We ran HSE06 ΔSCF on r2SCAN geometries on substitutional Pt paired with substitutional As in diamond cubic Si (#227) (charge +1, atom: Si with 3 Si at 2.34 to 2.36 Å and 1 As at 2.40 Å, 2.4 Å from the defect) (remark: such values missed their lab check; one k-point can split like atoms by about 0.3 eV; the frozen core may make Si's shifts 10 to 20% too large) and found that its core-level Si 2p binding-energy shift (relative to the perfect crystal) is 0.64 eV. When a Si atom (bonded to 3 Si at 2.39 to 2.44 Å; 0.0 Å from the defect's centre; 0.5 Å into the Si from the interface) at a Si dangling bond (backed by three Si, a model of the Pb1 centre) (charge -1; 0.5 Å into the Si from the interface) in a stack of Si(001)–SiO2 interface model 4 is calculated with PBEsol ΔSCF on HSE06 geometries (remark: atoms' shifts narrowly missed their lab check; one small model of the interface; the frozen core made Si's shifts 12% too large in test molecules), the core-level Si 2p binding-energy shift (relative to the mean line inside the Si without the defect) is -1.16 eV, the initial-state part of the Si 2p shift (relative to the mean line inside the Si without the defect) is -1.15 eV and the final-state (screening) part of the Si 2p shift (relative to the mean line inside the Si without the defect) is -0.01 eV. When a Si atom (bonded to 3 C at 2.00 to 2.02 Å; 0.0 Å from the defect's centre; 0.5 Å into the 4H-SiC from the interface at the Si face (0001) of 4H-SiC) at a Si dangling bond (backed by three C) (charge -1; 0.5 Å into the 4H-SiC from the interface at the Si face (0001) of 4H-SiC) in a stack of nitrided SiO2 on the 4H-SiC{0001} faces is calculated with HSE06 ΔSCF (remark: atoms' shifts narrowly missed their lab check; one small model of the interface; the frozen core made Si's shifts 12% too large in test molecules), the core-level Si 2p binding-energy shift (relative to the mean line inside the 4H-SiC without the defect) is -2.12 eV.